| Formula | Space group | Method | Magnetization M [μB/atom] |
|---|---|---|---|
| monoclinic Cl₂CrK | #12 | r²SCAN+rVV10 | 0.00 |
| Rb2Ag2ZrS4 | C222 | r²SCAN+rVV10 | 0.00 |